Simulation summary

According to GW (G0W0@HSE06), KMgRhCl6 (P312, #149) has a calculated minimum direct energy gap of 5.052 eV. At the GW (G0W0@r²SCAN) level, HgGa4As4Se (R3m, #160) (remark: doubtful: the k-mesh, or the interpolation on it, may be too coarse) shows a calculated minimum direct energy gap of 1.075 eV. At the HSEsol level, NaH2N (Pmmn, #59) shows a calculated minimum direct energy gap of 3.381 eV. According to HISS, SrCdAsI (R-3m, #166) (in the unit cell of SrZnAsI) has a calculated minimum direct energy gap of 2.347 eV.